First-principles data

According to LAK on r2SCAN geometries, an O atom (bonded to 2 In, 1 Ga and 1 Zn; 2.44 Å from the defect) at interstitial H (charge -1; as H on metal; nearest metals Zn at 1.6 Å, Zn at 1.7 Å, Ga at 2.7 Å, In at 2.9 Å and In at 3.3 Å) in a-InGaZnO4 obtained at a quenching rate of 3 K ps⁻¹ (remark: such values missed their lab check; a learned potential made the glass; usually not the lowest form at this charge; the sign means little, as η is near 1) has a C_Q (e²qQ/h) of ¹⁷O of -2.50 MHz.